DFT results

Q: What does optB88-vdW//rev-vdW-DF2 give for rhombohedral ZrCl (No. 166) (remark: not checked against measurements; its phonons are doubtful)?
A: The harmonic enthalpy of formation at 298 K (from solid Zr and Cl2 gas at 1 bar) is -1.482 eV/atom.

Task: estimate the DFT-r2SCAN result for an O atom (bonded to 1 Ga and 2 Zn; 3.10 Å from the defect) at an O vacancy holding one H (charge +1; as H on metal; the missing O was bonded to 2 In and 2 Zn; nearest metals Zn at 1.8 Å, Zn at 1.9 Å, In at 2.0 Å, In at 2.6 Å and In at 3.7 Å) in a-In–Ga–Zn–O with cation ratio In:Ga:Zn = 4:2:3 (remark: such values missed their lab check; a learned potential made the glass).
Answer: quadrupole coupling C_Q of ¹⁷O 4.89 MHz and field-gradient asymmetry η 0.32

Q: What does scalar-relativistic Hartree-Fock give for the Be–Ni pair (neutral atoms, isolated) (lowest potential curve found, separated-atom asymptote set to zero) (remark: not checked against measurements)?
A: The interaction energy (1.4 Å apart) is 5.261 eV, the interaction energy (1.5 Å apart) is 3.915 eV and the interaction energy (1.6 Å apart) is 2.974 eV.

Q: What does binary-encounter-Bethe (BEB) theory on Hartree-Fock orbitals with an ωB97M-V threshold give for gaseous MnCl(CO)3 (name: tricarbonylchloromanganese) (remark: not checked against measurements; its ionization threshold is unsure; Hartree-Fock's electronic state may differ from DFT's)?
A: The total electron-impact ionization cross section at 10 eV is 0.0600 Å², the total electron-impact ionization cross section at 12 eV is 0.296 Å², the total electron-impact ionization cross section at 15 eV is 1.12 Å², the total electron-impact ionization cross section at 20 eV is 2.88 Å², the total electron-impact ionization cross section at 30 eV is 6.83 Å² and the total electron-impact ionization cross section at 50 eV is 11.0 Å².

Q: What does HISS give for nitrogen in an interstitial position (N_i) in zincite (ZnO) (spin state with total moment 0 μB for defect charge +3 and 1 μB for defect charge +2) (remark: the same atoms are lower as another defect; one charge is never the lowest (negative U); such barriers missed their lab check, and real ones can be far lower)?
A: The Marcus capture barrier (electron capture at charge +3) is 0.09 eV, the classical capture barrier from the configuration-coordinate curves (hole capture at charge +2) is 0.05 eV and the Marcus capture barrier (hole capture at charge +2) is 0.05 eV.

Task: estimate the PBE0-D3(BJ)//ωB97X-D3(BJ) result for the gas-phase dissociative ionization e⁻ + GaCl2(OPh) → GaCl(OPh)⁺ (rearranged) + Cl + 2 e⁻ (remark: not checked against measurements).
Answer: thermochemical threshold energy at 0 K 11.45 eV

Q: What does DFT-HSE06 give for Sn on Ga's site in free-standing monolayer GaSe (remark: such sites, shapes and spins missed their lab check)?
A: The net spin moment (charge +1) is 0.0 μB, the distance from the Sn atom to its nearest neighbour, Se (charge +1) is 2.58 Å, the Bader charge of the Sn atom (charge +1) is 0.87 e, the net spin moment (charge 0) is 1 μB, the distance from the Sn atom to its nearest neighbour, Se (charge 0) is 2.69 Å and the Bader charge of the Sn atom (charge 0) is 0.76 e.

Task: estimate the r2SCAN-D4//ωB97X-D3(BJ) result for gaseous Mo(NtBu)H2 (name: (tert-butylimido)dihydridomolybdenum) (remark: not checked against measurements).
Answer: vertical ionization energy 8.15 eV, adiabatic ionization energy 6.66 eV, vertical electron affinity 0.67 eV, adiabatic electron affinity 1.10 eV and anion vertical detachment energy 1.72 eV

Task: estimate the RPBE-D3//r2SCAN+rVV10 result for atomic S on OH-terminated amorphous SiO2 (4.1 OH nm⁻²) (coverage of 0.69 nm⁻²) (remark: the same calculation in r2SCAN+rVV10 missed its lab check; one small patch, and a learned potential made the glass; the surface is metastable, as it has a lower form; a bond of the surface opens).
Answer: adsorption energy (negative if bound) -1.68 eV

Q: What does ωB97M-V/C-PCM//B3LYP-D4 give for the aqueous oxidation of the Ge-Ge bond of Ge(SiH3)2(OH)-GeH3 (a cluster model of SiGe) by peracetic acid (3 further explicit waters, etchant at 1 mol/L, one-step oxidation) (remark: this method missed its lab check; probably too high, as this functional overestimates saddles with a long O-O bond)?
A: The Gibbs energy of the transition state relative to the separated reactants (3 Ge-O bonds form, Ge-Ge breaks and O-O breaks, 25 °C) is 132.9 kJ/mol.

Q: What does r2SCAN+rVV10 give for the reaction Si-N + HF → Si-F + H-N of one molecule with one Si-N bond in a-SiCN:H with 21 at.% H (modeled as Si46N32C26H28) (lowest identified by screening such bonds) (remark: barely checked against measurements; the glass is a bond-switching model; this glass's gap and easiest reactions may be those of defects; probably about 0.2 eV too low, to judge by coupled cluster on molecules)?
A: The transition-state energy (relative to the free gas and the empty glass) is -0.27 eV.

Task: estimate the RPBE at r2SCAN's lattice result for a titanium–oxygen defect pair (Ti_Zr–O_i) in baddeleyite (ZrO2) (C1 geometry, q = 0) (remark: the structure may be metastable in r2SCAN).
Answer: bond length O-O (at the defect) 1.482 Å

Task: estimate the detailed balance with unit sticking on optB88-vdW//rev-vdW-DF2 result for BH2OC(CF3)(CHC(CF3)(O)) on the (111) surface of rhodium (remark: the same calculation in rev-vdW-DF2 missed its lab check on binding energies; a bond is so stretched that an adsorbate may be little more than its pieces; some starts fell apart, so it may be short-lived).
Answer: log10 of the desorption rate constant in s⁻¹ (200 °C) -6.7, log10 of the desorption rate constant in s⁻¹ (300 °C) -2.3 and log10 of the desorption rate constant in s⁻¹ (400 °C) 0.8

Task: estimate the a mean-field microkinetic model on r2SCAN+rVV10//rev-vdW-DF2 (worse than guessing on published processes) result for thermal ALD of Ru on Ru(0001) using RuOF4 and NH3 (doses: 10 Pa for 2 s then 100 Pa for 10 s, with 5 s purges) (remark: this model missed its lab check; no growth of Ru, with solid RuO2 favoured; that may be false, as this functional puts deposition too far uphill).
Answer: net Ru growth per cycle (100 °C) 0.00 atoms/nm², net Ru growth per cycle (200 °C) 0.00 atoms/nm², net Ru growth per cycle (300 °C) 0.00 atoms/nm² and net Ru growth per cycle (400 °C) 0.00 atoms/nm²

Q: What does DFT-r2SCAN give for a Ga atom (bonded to 4 O; 2.54 Å from the defect) at an O vacancy holding two H (charge +2; as one H on metal and a hydroxyl; the missing O was bonded to 3 Ga; nearest metals Ga at 1.8 Å, Ga at 1.9 Å, Ga at 2.4 Å, Ga at 3.1 Å and Ga at 3.5 Å) in amorphous Ga2O3 (remark: such values missed their lab check; a learned potential made the glass)?
A: The quadrupole coupling C_Q of ⁷¹Ga is 8.2 MHz and the field-gradient asymmetry η is 0.82.

Q: What does r2SCAN-D4//PBE0-D3(BJ) give for the gas-phase reaction RuHF5 → RuF4 + HF (remark: not checked against measurements; a species has a lower, rearranged form)?
A: The reaction enthalpy at 298 K is -161.6 kJ/mol.

Q: What does r2SCAN + spin-orbit coupling + Boltzmann transport with a constant mean free path give for B2 AuCd (Pm-3m) (r2SCAN structure) (remark: not checked against measurements; the lattice has imaginary phonons at 295 K in one or more functionals)?
A: The transverse orbital magnetoresistance Δρ/ρ (averaged over three axes, with field times mean free path at 100 T nm) is 0.40 %, the transverse orbital magnetoresistance Δρ/ρ (averaged over three axes, with field times mean free path at 1000 T nm) is 17 %, the longitudinal orbital magnetoresistance Δρ/ρ (averaged over three axes, with field times mean free path at 100 T nm) is 0.20 % and the longitudinal orbital magnetoresistance Δρ/ρ (averaged over three axes, with field times mean free path at 1000 T nm) is 6.9 %.

Task: estimate the DFT-r2SCAN result for arsenic on the oxygen site (As_O) in wurtzite BeO (remark: the spin is unsure).
Answer: unpaired electrons (charge +5) 0.0, unpaired electrons (charge +3) 2, unpaired electrons (charge +2) 3, unpaired electrons (charge +1) 2, unpaired electrons (charge 0) 1 and unpaired electrons (charge -1) 0.0

Q: What does r2SCAN+rVV10 give for HfO2 in the orthorhombic Pbcn structure (film constrained in plane to the (011) net of the polar phase, biaxially strained by +3%, in its own energetically favored orientation) (remark: not checked against measurements)?
A: The shortest edge of the pseudocubic cell is 4.795 Å, the middle edge of the pseudocubic cell is 5.388 Å and the longest edge of the pseudocubic cell is 5.661 Å.

Task: estimate the r2SCAN+rVV10 result for the removal of one surface atom as AlCl3(g) on AlN(10-10), with one NH2 on each top Al and one H on each top N, after adsorbing 4.3 HCl per nm² (0.93 nm² slab cell) (remark: not checked against measurements; an upper bound).
Answer: removal energy (at the easiest site found, with any ligands taken from the surface) 4.60 eV

Q: What does CCSD(T)//ωB97X-D3(BJ) give for dissociative electron attachment to gas-phase WH2Cl3 yielding WH2Cl2⁻ + Cl (remark: not checked against measurements; a structure keeps a stray imaginary mode)?
A: The thermochemical threshold energy at 0 K is 1.73 eV.

Q: What does DFT (LDA) give for P42/nmc-phase Hf0.5Zr0.5O2 whose cation sites are 6.25% Eu and whose O sites are 1.56% vacant, the vacancies compensating the dopant (fully relaxed, single Hf15Zr15Eu2O63 SQS) (remark: not checked against measurements; 4f levels left out)?
A: The calculated band gap (counting any defect levels) is 4.06 eV.

Task: estimate the DD-r2SCAN result for an oxygen–oxygen defect pair (O_i–O_i) in bixbyite Y2O3 (most stable geometry for each charge state) (remark: not checked against measurements).
Answer: relaxation volume (charge +1, Fermi level at the valence band top) 16.7 Å³ and relaxation volume (charge +1, Fermi level at the conduction band bottom) 21.4 Å³

Task: estimate the PBE0-D3(BJ)//ωB97X-D3(BJ) result for electron-impact ion-pair formation from gas-phase WO2H2 giving WO2H⁺ and H⁻ (remark: not checked against measurements).
Answer: thermochemical threshold energy at 0 K 11.78 eV